{"compound": "(100) Gd3ZnO surface", "space_group": "Pm-3m", "system": "Gd2O-terminated, with GdZn beneath", "method": "r²SCAN", "work function [eV]": 2.88}
{"compound": "Gd2BiO2", "space_group": "I4/mmm", "system": "(103) surface, ending in O over Gd2Bi", "method": "r²SCAN", "outer atoms move out from slab middle (O) [Å]": 0.03}
{"compound": "HfZrO4", "space_group": "P21", "system": "interstitial H", "method": "r2SCAN with HSE06 band edges", "remark": "further charges may be stable", "transition level above valence band (+1/-1) [eV]": 3.90, "transition level below conduction band (+1/-1) [eV]": 1.81}
{"compound": "(001) MgVRhIr surface", "space_group": "P4mm", "system": "terminated by half a plane of Mg, with Rh beneath and, on the other side, terminated by half a plane of Mg, with Ir beneath", "method": "r²SCAN", "mean surface energy [J/m²]": 1.89, "mean tensile surface stress averaged over directions [N/m]": 0.6}
{"compound": "(017) Co4Ni3 surface", "space_group": "Immm", "system": "Co4Ni3-terminated, with Co4Ni3 beneath", "method": "r²SCAN", "tensile surface stress averaged over directions [N/m]": 2.0}
{"compound": "CuPt-ordered Ga2AsP", "space_group": "R3m", "system": "(01-18) surface, ending in Ga2AsP over Ga2AsP", "method": "r²SCAN", "mean surface energy [J/m²]": 0.80, "empty surface states below conduction bottom [eV]": 0.31, "mean tensile surface stress averaged over directions [N/m]": 0.6}
{"compound": "AgCrP2S6", "space_group": "P2/c", "system": "(010) surface, ending in Ag over 2 S", "method": "r2SCAN+rVV10", "moment within spheres of topmost atoms (Cr) [μB]": 2.71}
{"compound": "ScRhGe", "space_group": "Pnma", "system": "(101) surface, ending in Ge over Sc", "method": "r²SCAN", "tensile surface stress averaged over directions [N/m]": 0.3}
{"compound": "CaAcAgTe3", "space_group": "P21/m", "system": "F_Te, at (0.57, 0.25, 0.34), Wyckoff 2e, for the growth condition that minimizes the defect's E_f", "method": "r2SCAN+rVV10 with HSE06 band edges", "formation energy with Fermi level in mid gap [eV]": 1.84}
{"compound": "TiIrP", "space_group": "Pnma", "system": "(100) surface, ending in Ti over Ir", "method": "r²SCAN", "surface energy [J/m²]": 2.28}
{"compound": "(10-1) VSe4 surface", "space_group": "C2/c", "system": "Se-terminated, with 2 Se and Se beneath, from the bulk band edges", "method": "r2SCAN+rVV10", "ionization potential [eV]": 5.10}
{"compound": "Ag2Ni2AsO6", "space_group": "C2/m", "method": "r²SCAN", "site moments (Ni) [μB]": 1.34}
{"compound": "In2Te3", "space_group": "I41md", "method": "r2SCAN+rVV10 with HSE06 band edges", "n type limit below conduction band [eV]": 0.32}
{"compound": "RuAl2", "space_group": "Fddd", "system": "(111) surface, ending in Al over Al and Ru", "method": "r²SCAN", "tensile surface stress averaged over directions [N/m]": 3.4}
{"compound": "C3H6MnN4O4", "space_group": "Pca21", "system": "(100) surface, ending in half a plane of H over O", "method": "r2SCAN+rVV10", "surface energy [J/m²]": 0.56}
{"compound": "(21-1) La15GdO24 surface", "space_group": "C2", "system": "terminated by 3 O, with 3 O and 6 O beneath, from the bulk band edges", "method": "r²SCAN", "electron affinity [eV]": 1.41}